DFT results

| Crystal | System | Theory | Remark | Basal-plane high-frequency permittivity ε∞,11, 3 ∥ c | ε∞ parallel to c |
|---|---|---|---|---|---|
| wurtzite AlN alloyed with In and Lu at 8.33% and 8.33% of the cation sites, respectively | cell and ions relaxed to zero stress, single Al₄₀In₄Lu₄N₄₈ SQS cell | GGA-PBEsol | the same calculation in r2SCAN+rVV10 missed its lab check | 5.02 | 5.25 |
| wurtzite GaN with Ca on 8.33% of the cation sites and Hf on 8.33% of the cation sites | (0001) film at 0% biaxial strain, one quasi-random Ga40Ca4Hf4N48 cell | r²SCAN | the same calculation in r2SCAN+rVV10 missed its lab check | 5.63 | 5.80 |
| wurtzite AlN with Sc on 41.7% of the cation sites, with the dopants filling adjacent basal planes in turn | stress-free, Al28Sc20N48 cell | LDA | the same calculation in r2SCAN+rVV10 missed its lab check | 5.65 | 5.69 |
| wurtzite AlN alloyed with Ca and Hf at 4.17% and 4.17% of the cation sites, respectively | cell and ions relaxed to zero stress, single Al₄₄Ca₂Hf₂N₄₈ SQS cell | r²SCAN | the same calculation in r2SCAN+rVV10 missed its lab check | 4.37 | 4.58 |
| wz-ZnO with a cation-site Mg concentration of 4.17% | cell and ions relaxed to zero stress, single Zn₄₆Mg₂O₄₈ SQS cell | r²SCAN | the same calculation in r2SCAN+rVV10 missed its lab check | 4.22 | 4.29 |
| wurtzite AlN alloyed with Zn and Ti at 16.7% and 16.7% of the cation sites, respectively | (0001) epitaxial film, -3% biaxial strain, alloy modeled by one Al₃₂Zn₈Ti₈N₄₈ SQS | r²SCAN | the same calculation in r2SCAN+rVV10 missed its lab check | 5.26 | 5.56 |
| wz-GaN with a cation-site La concentration of 16.7% | (0001) epitaxial film, 0% biaxial strain, alloy modeled by one Ga₄₀La₈N₄₈ SQS | r²SCAN | the same calculation in r2SCAN+rVV10 missed its lab check | 6.19 | 6.27 |
| wz-Ga₀.₇₅Sc₀.₂₅N with a cation-site Gd concentration of 16.7% | cell and ions relaxed to zero stress, single Ga₂₈Sc₁₂Gd₈N₄₈ SQS cell | GGA-PBEsol | the same calculation in r2SCAN+rVV10 missed its lab check | 6.61 | 6.79 |
| wurtzite GaN alloyed with Mg and W at 6.25% and 2.08% of the cation sites, respectively | cell and ions relaxed to zero stress, single Ga₄₄Mg₃WN₄₈ SQS cell | r2SCAN+rVV10 | this method missed its lab check | 5.48 | 5.69 |
| wz-Al₀.₇₅Sc₀.₂₅N with a cation-site B concentration of 8.33% | (0001) epitaxial film, 0% biaxial strain, alloy modeled by one Al₃₂Sc₁₂B₄N₄₈ SQS | GGA-PBEsol | the same calculation in r2SCAN+rVV10 missed its lab check | 5.34 | 5.58 |
| wz-GaN with a cation-site Y concentration of 16.7% | cell and ions relaxed to zero stress, single Ga₄₀Y₈N₄₈ SQS cell | HSE06 | the same calculation in r2SCAN+rVV10 missed its lab check | 5.37 | 5.47 |
| wurtzite GaN alloyed with Mg and Hf at 8.33% and 8.33% of the cation sites, respectively | (0001) epitaxial film, 0% biaxial strain, alloy modeled by one Ga₄₀Mg₄Hf₄N₄₈ SQS | GGA-PBEsol | the same calculation in r2SCAN+rVV10 missed its lab check | 5.99 | 6.22 |
| wz-Al₀.₈₃Sc₀.₁₇N with a cation-site Lu concentration of 16.7% | cell and ions relaxed to zero stress, single Al₃₂Sc₈Lu₈N₄₈ SQS cell | r²SCAN | the same calculation in r2SCAN+rVV10 missed its lab check | 4.98 | 5.17 |
| charge-compensated wurtzite Ga₀.₇₅Sc₀.₂₅N with 4.17% of the cation sites and 4.17% of the N sites vacant | cell and ions relaxed to zero stress, single Ga₃₄Sc₁₂N₄₆ SQS cell | r2SCAN+rVV10 | this method missed its lab check | 5.83 | 5.88 |
| wurtzite Al₀.₆₇Sc₀.₃₃N alloyed with Zn and Hf at 4.17% and 4.17% of the cation sites, respectively | cell and ions relaxed to zero stress, single Al₂₈Sc₁₆Hf₂Zn₂N₄₈ SQS cell | r2SCAN+rVV10 | this method missed its lab check | 5.16 | 5.45 |
| wurtzite Ga0.75Sc0.25N with Lu on 4.17% of the cation sites | stress-free, one quasi-random Ga34Sc12Lu2N48 cell | r²SCAN | the same calculation in r2SCAN+rVV10 missed its lab check | 5.72 | 5.85 |
| wz-Al₀.₆₇Sc₀.₃₃N with a cation-site Y concentration of 16.7% | (0001) epitaxial film, -3% biaxial strain, alloy modeled by one Al₂₄Sc₁₆Y₈N₄₈ SQS | LDA | the same calculation in r2SCAN+rVV10 missed its lab check | 5.87 | 6.05 |
| wurtzite AlN alloyed with Zn and Si at 16.7% and 16.7% of the cation sites, respectively | (0001) epitaxial film, +2% biaxial strain, alloy modeled by one Al₃₂Zn₈Si₈N₄₈ SQS | GGA-PBEsol | the same calculation in r2SCAN+rVV10 missed its lab check | 4.93 | 5.10 |
| wurtzite AlN alloyed with Zn and Zr at 8.33% and 8.33% of the cation sites, respectively | (0001) epitaxial film, 0% biaxial strain, alloy modeled by one Al₄₀Zn₄Zr₄N₄₈ SQS | r2SCAN+rVV10 | this method missed its lab check | 4.70 | 4.97 |
| wz-GaN with a cation-site Gd concentration of 16.7% | (0001) epitaxial film, +3% biaxial strain, alloy modeled by one Ga₄₀Gd₈N₄₈ SQS | r2SCAN+rVV10 | this method missed its lab check | 6.12 | 6.05 |
| wurtzite AlN alloyed with Mg and Sn at 25% and 25% of the cation sites, respectively | cell and ions relaxed to zero stress, single Al₂₄Mg₁₂Sn₁₂N₄₈ SQS cell | r2SCAN+rVV10 | this method missed its lab check | 5.00 | 5.24 |
| O-doped wurtzite Al₀.₇₅Sc₀.₂₅N with O on 6.25% of anion sites and charge-compensating vacancies on 2.08% of cation sites | (0001) epitaxial film, +1% biaxial strain, alloy modeled by one Al₃₅Sc₁₂N₄₅O₃ SQS | r²SCAN | the same calculation in r2SCAN+rVV10 missed its lab check | 4.66 | 4.82 |
| wurtzite Al0.75Sc0.25N with Ca on 2.08% of the cation sites and Zr on 2.08% of the cation sites | stress-free, one quasi-random Al34Sc12ZrCaN48 cell | r2SCAN+rVV10 | this method missed its lab check | 4.90 | 5.11 |
| wurtzite AlN with In on 33.3% of the cation sites | (0001) film at +3% biaxial strain, one quasi-random Al32In16N48 cell | r2SCAN+rVV10 | this method missed its lab check | 5.17 | 5.31 |
| wz-GaN with a cation-site Sc concentration of 33.3% | (0001) epitaxial film, +1% biaxial strain, alloy modeled by one Ga₃₂Sc₁₆N₄₈ SQS | r2SCAN+rVV10 | this method missed its lab check | 5.80 | 5.96 |
| wurtzite GaN with Sc on 16.7% of the cation sites | (0001) film at +2% biaxial strain, one quasi-random Ga40Sc8N48 cell | GGA-PBEsol | the same calculation in r2SCAN+rVV10 missed its lab check | 6.21 | 6.33 |
| wz-Al₀.₇₅Sc₀.₂₅N with a cation-site Ga concentration of 16.7% | (0001) epitaxial film, -1% biaxial strain, alloy modeled by one Al₂₈Sc₁₂Ga₈N₄₈ SQS | r²SCAN | the same calculation in r2SCAN+rVV10 missed its lab check | 4.94 | 5.14 |
| wz-GaN with a cation-site In concentration of 33.3% | (0001) epitaxial film, +3% biaxial strain, alloy modeled by one Ga₃₂In₁₆N₄₈ SQS | LDA | the same calculation in r2SCAN+rVV10 missed its lab check | 6.95 | 7.01 |
| wurtzite AlN alloyed with Mg and Ti at 8.33% and 8.33% of the cation sites, respectively | (0001) epitaxial film, -2% biaxial strain, alloy modeled by one Al₄₀Mg₄Ti₄N₄₈ SQS | LDA | the same calculation in r2SCAN+rVV10 missed its lab check | 4.87 | 5.27 |
| wurtzite GaN in which Zn replaces 18.8% of the cations and 6.25% of the N sites are left vacant for charge compensation | cell and ions relaxed to zero stress, single Ga₃₉Zn₉N₄₅ SQS cell | GGA-PBEsol | the same calculation in r2SCAN+rVV10 missed its lab check; the gap is narrow, which makes responses unsure | 6.55 | 6.74 |
| wz-AlN with a cation-site Sc concentration of 33.3% | (0001) epitaxial film, -3% biaxial strain, alloy modeled by one Al₃₂Sc₁₆N₄₈ SQS | LDA | the same calculation in r2SCAN+rVV10 missed its lab check | 5.34 | 5.58 |
| wurtzite ZnO alloyed with Li and Al at 4.17% and 4.17% of the cation sites, respectively | cell and ions relaxed to zero stress, single Zn₄₄Li₂Al₂O₄₈ SQS cell | LDA | the same calculation in r2SCAN+rVV10 missed its lab check | 4.71 | 4.78 |